Relaxed structures from a DFT study of the aqueous cleavage of the Si-O bond of Si(CH3)(OH)2-OH (a cluster model of a low-k organosilicate) by acid hydrolysis with H3O⁺; 3 further explicit waters

They can include metastable forms and fragments. Learned potentials proposed many of the starting structures.

The reactants' complex (1 C, 15 H, 7 O and 1 Si atoms, charge +1, singlet), relaxed in B3LYP-D4 in a continuum of water:
24
pbc="F F F"
C -1.55 -2.423 -1.742
Si -0.699 -1.1 -0.79
O 0.923 -1.362 -0.626
O -0.842 0.39 -1.489
O -1.283 -0.933 0.745
O 2.55 -0.206 1.265
O 0.765 2.564 -0.994
O -0.995 1.28 2.349
O 1.289 2.018 1.454
H -1.085 -2.545 -2.734
H -2.614 -2.174 -1.886
H -1.487 -3.385 -1.209
H 1.447 -1.593 -1.409
H -1.713 0.692 -1.791
H -1.413 -1.723 1.293
H -1.188 0.497 1.779
H 2.544 -0.732 2.08
H 1.987 -0.703 0.623
H 1.542 2.544 -1.575
H 0.214 1.788 -1.258
H -1.708 1.915 2.172
H 0.366 1.777 1.84
H 1.125 2.277 0.472
H 1.823 1.138 1.43

The products' complex (1 C, 15 H, 7 O and 1 Si atoms, charge +1, singlet), relaxed in B3LYP-D4 in a continuum of water:
24
pbc="F F F"
C -2.251 0.2 -2.577
Si -1.053 0.138 -1.182
O -1.568 1 0.139
O -0.862 -1.405 -0.691
O -0.806 0.479 2.703
O 2.115 1.72 0.369
O 1.608 -0.064 2.112
O 1.376 -2.253 0.677
O 0.402 0.839 -1.576
H -2.483 1.243 -2.844
H -3.191 -0.305 -2.304
H -1.837 -0.3 -3.467
H -1.18 0.652 1.804
H -0.065 -1.693 -0.189
H -1.298 -0.281 3.051
H 1.863 0.666 1.422
H -1.778 1.941 0.03
H 3.03 1.706 0.046
H 1.577 -0.934 1.603
H 0.634 0.136 2.404
H 1.246 -3.074 1.18
H 2.127 -2.43 0.085
H 0.842 0.571 -2.398
H 1.554 1.447 -0.398

An intermediate (1 C, 15 H, 7 O and 1 Si atoms, charge +1, singlet), relaxed in B3LYP-D4 in a continuum of water:
24
pbc="F F F"
C -1.272 -2.098 1.501
Si -0.381 -0.829 0.496
O 0.047 0.623 1.2
O -0.035 -1.067 -1.104
O 1.351 -1.467 0.816
O 3.083 -0.126 -0.518
O 1.313 2.034 -0.843
O -1.432 1.972 -1.644
O -2.093 0.055 0.005
H -1.874 -1.606 2.281
H -0.583 -2.806 1.983
H -1.962 -2.67 0.859
H -0.684 1.214 1.439
H -0.684 -0.773 -1.757
H 2.088 -0.972 0.287
H 3.332 -0.568 -1.346
H 1.638 -1.513 1.744
H 2.59 0.684 -0.788
H 1.692 2.909 -0.668
H 0.964 1.718 0.02
H -0.475 2.126 -1.475
H -1.861 2.83 -1.498
H -2.811 -0.497 -0.348
H -1.952 0.828 -0.64
